First-principles data

- amorphous InGaZnO4, Zn atom (bonded to 4 O; 3.13 Å from the defect) at an O vacancy (charge +2; the missing O was bonded to 2 Ga and 1 Zn; nearest metals Ga at 1.6 Å, Zn at 1.9 Å, Zn at 2.5 Å, Ga at 2.8 Å and Zn at 3.1 Å): HSE06 on r²SCAN geometries (remark: such values missed their lab check; a learned potential made the glass; includes a lasting rearrangement of the glass) quadrupole coupling C_Q of ⁶⁷Zn -9.5 MHz
- monoclinic (P21/c) HfO2 with La on 6.25% of the cation sites, Si on 3.12% of the cation sites and compensating vacancies on 1.56% of the O sites, stress-free, one quasi-random Hf29La2SiO63 cell: GGA-PBEsol mean static permittivity (at fixed strain) 19.0, lowest principal static permittivity (at fixed strain) 15.8, middle principal static permittivity (at fixed strain) 19.4, highest principal static permittivity (at fixed strain) 21.8
- amorphous Al2O3 with 7.2 OH per nm², reaction O-H* + Hf(NMe2)4 → O-Hf(NMe2)3* + HNMe2 (Hf(NMe2)4 = tetrakis(dimethylamido)hafnium) at a full inhibitor layer of aniline (bound by aniline + OH* → C6H6N* + H2O; 4.5 per nm²), 1.11 nm² cell, gas at 10 Pa: transition-state theory on r²SCAN+rVV10 (remark: not checked against measurements; from a constrained structure, not a true saddle; one patch of a glass that a learned potential made; the final products' energy is unknown; the slab has a lower form; with estimated vibrations) log10 of the net rate per site in s⁻¹, ignoring competing reactions (150 °C) -117.3, log10 of the net rate per site in s⁻¹, ignoring competing reactions (250 °C) -96.0, log10 of the net rate per site in s⁻¹, ignoring competing reactions (350 °C) -81.4
- amorphous In-Ga-Zn oxide (In:Ga:Zn = 3:1:2), Ga atom (neighbours O at 1.85, 1.89, 1.92, 2.06 and 2.30 Å; nearest metal Zn at 3.05 Å; 2.83 Å from the defect) at interstitial H (charge +1; as a hydroxyl; nearest metals Zn at 2.5 Å, In at 2.7 Å, Ga at 2.8 Å, Ga at 3.0 Å and In at 3.1 Å): r²SCAN (remark: such values missed their lab check; a learned potential made the glass; the structure isn't a minimum in HSE06) quadrupole coupling C_Q of ⁷¹Ga -26.6 MHz, field-gradient asymmetry η 0.64
- gas-phase negative ion formation via e⁻ + HfHF₂ → HfHF⁻ + F: r²SCAN-D4//ωB97X-D3(BJ) (remark: not checked against measurements) thermochemical threshold energy at 0 K 6.47 eV
- gas-phase dissociation SnMe3F → SnMe3 + F: B2GP-PLYP-D3(BJ)//ωB97X-D3(BJ) (remark: not checked against measurements) bond dissociation energy at 0 K 5.30 eV
- N_Al defect 4.2 Å beneath the Al/Ru-terminated (110) surface of RuAl, N shifts off the site during geometry optimization: BEEF-vdW on rescaled rev-vdW-DF2 geometries (remark: the same calculation in rev-vdW-DF2 missed its lab check on pure metals) substitution energy (N taken from gaseous NH3 minus 3/2 H2, Al returned to solid Al) 4.72 eV
- C (space group Fd-3m), Al on C's site next to a vacancy of C, in its lowest form at each charge: HSE change in formation energy at a hydrostatic volume change of -1.5% (charge -2, Fermi level at the valence band top) 218 meV, change in formation energy at a hydrostatic volume change of +1.5% (charge -2, Fermi level at the valence band top) -222 meV, change in formation energy at -2% biaxial strain in the (001) plane in the most favourable orientation (charge -2, Fermi level at the valence band top) 87 meV, change in formation energy at +2% biaxial strain in the (001) plane in the most favourable orientation (charge -2, Fermi level at the valence band top) -1130 meV, change in formation energy at -1% strain under uniaxial stress along [110] in the most favourable orientation (charge -2, Fermi level at the valence band top) -117 meV, change in formation energy at +1% strain under uniaxial stress along [110] in the most favourable orientation (charge -2, Fermi level at the valence band top) -429 meV
- Tc + Ba system (two neutral atoms in free space), lowest state found, classical two-body scattering using the repulsive portion of V(R), COM collision energy: scalar-relativistic MP2 (remark: not checked against measurements; less sure, as one determinant describes the pair poorly; far from CCSD(T), as second order isn't enough) momentum-transfer cross section (at 100 eV) 5.33 Å², momentum-transfer cross section (at 300 eV) 3.51 Å², momentum-transfer cross section (at 1000 eV) 1.97 Å², momentum-transfer cross section (at 3000 eV) 1.07 Å²
- rock-salt ZrN (space group Fm-3m), H migration by the interstitial mechanism, path: the lowest for long-range travel: GGA-PBEsol (remark: not checked against measurements) migration barrier at a hydrostatic volume change of -1.5% 1.374 eV, migration barrier at a hydrostatic volume change of +1.5% 1.285 eV, migration barrier at -2% biaxial strain in the (001) plane in the most favourable orientation 1.338 eV, migration barrier at +2% biaxial strain in the (001) plane in the most favourable orientation 1.083 eV, migration barrier at -1% strain under uniaxial stress along [100] in the most favourable orientation 1.286 eV, migration barrier at +1% strain under uniaxial stress along [100] in the most favourable orientation 1.276 eV
- (100)-oriented orthorhombic HfO₂ on amorphous SiO₂, O atom (bonded to 2 Si at 1.64 to 1.65 Å with an angle of 127°; 6.2 Å into the amorphous SiO2 from the interface) in a stack: r²SCAN ΔSCF on HSE06 geometries (remark: atoms' shifts narrowly missed their lab check; one small model of the interface; includes this model's interface dipole) core-level O 1s binding-energy shift (relative to the mean line inside the orthorhombic HfO2) 1.90 eV
- S + Tc system (two neutral atoms in free space), lowest-energy state found, separate α and β spatial orbitals: scalar-relativistic r²SCAN net number of unpaired spins (2 Å apart) 5
- otherwise H-covered Ge(110), reaction CH3* + H* → CH4(g) (recombinative desorption) at two bonded surface atoms (Ge-CH3 and Sn-H), 1.36 nm² cell: transition-state theory on rev-vdW-DF2//r²SCAN+rVV10 (remark: r2SCAN+rVV10 missed its lab check on barriers; a higher saddle may lie on the way; the surface rearranged as it relaxed) log10 of the rate constant of crossing the barrier in s⁻¹ (300 °C) -2.3, log10 of the rate constant of crossing the barrier in s⁻¹ (400 °C) 0.0, log10 of the rate constant of crossing the barrier in s⁻¹ (500 °C) 1.8
- rutile GeO₂, P atom occupying a Ge lattice site (PGe), for atomic reservoirs at Δμ(P) = 0 eV and Δμ(Ge) = 0 eV, zero being the pure element: r²SCAN with HSE06 band edges (remark: not checked against measurements) formation energy with Fermi level at valence band top (charge +1) -2.21 eV, formation energy with Fermi level in mid gap -0.33 eV
- the gas-phase dissociation SOCl⁺ → SCl + O⁺: ωB97M-V//ωB97X-D3(BJ) (remark: not checked against measurements; unsure, as CCSD(T) disagrees) dissociation energy at 0 K 9.06 eV
- an O vacancy near the interface of amorphous Al2O3 on bixbyite In2O3(001), 0.0 Å into the bixbyite In2O3 from interface 1, total charge +1, reaction: H in the O vacancy → the vacancy + H on a nearby anion: HISS + transition-state theory with a kT/h prefactor (remark: one path at one site in one model; not checked against measurements) log10 of the zero-point-corrected forward rate per second (at 125 °C) -14.0, log10 of the zero-point-corrected forward rate per second (at 400 °C) -2.8
- amorphous In-Ga-Zn-O (In:Ga:Zn = 1:3:6), Ga atom (neighbours O at 1.78, 1.80 and 1.86 Å; nearest metal Zn at 2.88 Å; 1.83 Å from the defect) at an O vacancy (charge +1; the missing O was bonded to 1 Ga and 3 Zn; nearest metals Ga at 1.8 Å, Zn at 1.9 Å, Zn at 2.1 Å, Zn at 2.6 Å and Ga at 3.1 Å): LAK on r²SCAN geometries (remark: a learned potential made the glass; this form is never the stable one in HSE06) net s spin on the atom (in its PAW sphere) 0.029 electrons, net p spin on the atom (in its PAW sphere) 0.050 electrons, net d spin on the atom (in its PAW sphere) 0.021 electrons
- Pt(111) (clean surface), Cl atom (in Cl3Hf; bonded to Hf; one of 2 alike) of the adsorbed product of the step HfCl4 → HfCl3* + Cl*, 0.94 nm⁻² coverage: PBEsol ΔSCF on r²SCAN+rVV10 geometries (remark: not checked against measurements; the program warned about the relaxation's electronic state; the product may have lower forms) core-level Cl 2p3/2 binding-energy shift (relative to Cl bonded to Hf in gaseous HfCl4, after adding the adsorbate-free surface's work function) -2.31 eV
- lone aluminum adatom on Al(100): transition-state theory on PBEsol with r²SCAN+rVV10's prefactor (remark: the same calculation in r2SCAN+rVV10 missed its lab check on barriers; the prefactor is assumed, and may be tenfold off) rate per path of exchange with a surface atom (25 °C) 1.2e+10 s⁻¹, rate per path of exchange with a surface atom (100 °C) 4.5e+10 s⁻¹, rate per path of exchange with a surface atom (250 °C) 2e+11 s⁻¹
- decomposition of chemisorbed or physisorbed CH₂N to surface-bound CH₂ and N on Al/Co-terminated CoAl(110): rev-vdW-DF2 C-N distance in the transition state (breaking bond) 2.07 Å, magnitude of the transition state's imaginary frequency (rigid slab) 375 cm-1, net Bader charge on the adsorbate in the transition state -2.09 e, zero-point correction to the forward barrier -0.14 eV
- Pb-doped antipolar orthorhombic Pbca ZrO₂ with 6.25% Pb on the cation sites and 3.12% charge-compensating O vacancies on the O sites, fully relaxed, single Zr₃₀Pb₂O₆₂ SQS: HSE06 on r²SCAN+rVV10 geometries (remark: not checked against measurements) energy relative to the polar Pca21 phase -6.9 meV per formula unit
- bare Ta(110), surface Ta atom (bonded to 14 Ta; 2.2 Å below the surface's top heavy atom; one of 16 alike): PBEsol ΔSCF on r²SCAN+rVV10 geometries core-level Ta 4f7/2 binding energy (from the Fermi level, calibrated to one measured line) 21.59 eV, core-level Ta 4f7/2 binding-energy shift (relative to the substrate's own line) 0.02 eV
- Ni-doped antipolar orthorhombic Pbca Hf₀.₅Zr₀.₅O₂ with 6.25% Ni on the cation sites and 3.12% charge-compensating O vacancies on the O sites, fully relaxed, single Hf₁₅Zr₁₅Ni₂O₆₂ SQS: HSE06 on r²SCAN+rVV10 geometries (remark: not checked against measurements) energy relative to the polar Pca21 phase -2.1 meV per formula unit
- OSG network (SiCOH) of composition Si₃₂C₁₆O₄₈H₃₂ whose bridging units are 25% CH₂, reaction Si-C + H2 → Si-H + H-C of one molecule with one Si-C bond, at the bond giving the lowest saddle point located: r²SCAN+rVV10 (remark: barely checked against measurements; the glass is a bond-switching model; probably about 0.2 eV too low, to judge by coupled cluster on molecules) activation barrier (from the molecule's lowest state beside the bond) 2.59 eV
- amorphous SiO₂ with 4.1 OH per 100 Å² of surface, reaction O-H* + Hf(OtBu)4 → O-Hf(OtBu)3* + tBuOH (Hf(OtBu)4 = tetrakis(tert-butoxo)hafnium) at a full inhibitor layer of trimethoxy(propyl)silane (bound by Si(nPr)(OMe)3 + H* → SiC5H13O2* + CH4O; 2.8 per nm²), 10 Pa gas pressure, 1.45 nm² cell: transition-state theory on optB88-vdW//r²SCAN+rVV10 (remark: not checked against measurements; from a constrained structure, not a true saddle; one patch of a glass that a learned potential made; the final products' energy is unknown; the slab has a lower form; with estimated vibrations) log10 of the net rate per site in s⁻¹, ignoring competing reactions (150 °C) -51.2, log10 of the net rate per site in s⁻¹, ignoring competing reactions (250 °C) -43.0, log10 of the net rate per site in s⁻¹, ignoring competing reactions (350 °C) -37.4
- hydroxylated h-La₂O₃(0001) with 10.0 OH nm⁻², Zr atom (in C9H17N2Zr; bonded to 2 N and 5 C, and to 2 O of the surface) of the adsorbed product of the step O-H* + ZrCp(NMe2)3 → O-Zr(C5H5)(NMe2)2* + HNMe2, 0.83 nm⁻² coverage: r²SCAN on r²SCAN+rVV10 geometries (remark: one of several forms of this termination; the surface is metastable, as it has a lower form; the product may have lower forms) Bader charge of Zr (ground state) 2.41 e
- gaseous IrO2(OH)2⁻, singlet, anion of: dihydroxodioxoiridium: r²SCAN-D4//ωB97X-D3(BJ) electronic energy of the triplet relative to the singlet 0.09 eV
- wurtzite-type AlN with scandium substituted on 25% of the cation sites, (0001) film, in-plane biaxial strain -1%, a single quasi-random Al₃₆Sc₁₂N₄₈ configuration: r²SCAN+rVV10 (remark: not checked against measurements) lattice constant a 3.188 Å, lattice constant c 5.047 Å
- HfN (space group Fm3̄m, no. 225), vacancy-mediated Zn diffusion, Hf-site substitutional–vacancy pair, vacancy also on the Hf site: PBEsol on r²SCAN geometries (remark: the same calculation in r2SCAN missed its lab check) activation energy of diffusion at a fixed vacancy concentration 3.81 eV
- Co(CO)₃(NO) on a Si(100)-(2×1) slab whose dimer atoms each carry one Cl, non-dissociative adsorption, θ = 0.85 nm⁻²: r²SCAN+rVV10 net Bader charge on the adsorbate 0.00 e, vacuum level shift on adsorption 0.04 eV
- zinc-blende AlP, Ti atom occupying an Al lattice site (TiAl), q = +1, defect density 1×10²⁰ cm⁻³, without phonon-carrier scattering: PBEsol (partly with r²SCAN force constants) + T-matrix and Boltzmann transport (remark: the same calculation in r2SCAN missed its lab check on dopants that give free carriers; the defect's scattering is probably a little low) lattice thermal conductivity at 300 K (with only the defect's force-constant change) 52.8 W/(m K)
- amorphous In-Ga-Zn-O (In:Ga:Zn = 2:2:1), O atom (neighbours Zn at 1.96 Å (which has 4 O), In at 2.04 Å (6 O), In at 2.23 Å (5 O); 2.63 Å from the defect) at interstitial H (charge -1; as H on metal; nearest metals In at 1.8 Å, In at 2.1 Å, Ga at 3.3 Å, Zn at 3.4 Å and In at 3.6 Å): r²SCAN (remark: not checked against measurements; a learned potential made the glass; usually not the lowest form at this charge; without the cell's charged background, about 0.2 eV higher per unit of positive charge; with the core hole its sign may differ) initial-state O 1s binding-energy shift (relative to its element's mean in the defect-free film) -0.75 eV, initial-state O 1s binding-energy shift (relative to the same atom without the defect) -0.66 eV